First-principles data

Within HSE06 ΔSCF on r2SCAN+rVV10 geometries, a surface Hf atom (bonded to 6 O, and to Br of the adsorbate; 1.9 Å below the adsorbate-free surface's top heavy atom) beside intact adsorbed Br2 on hydroxylated monoclinic HfO2(-111), with 2.3 terminal OH and 2.3 bridging OH per nm² (coverage 0.76 per nm²) (remark: its lab check passed, but had no case like this; its calibration, in a metal, may not carry over; less sure for a transition metal in a compound) is found to have a Hf 4f7/2 core-level binding energy (CLBE, from the surface's pre-adsorption vacuum level, aligned to one measured peak) of 21.49 eV.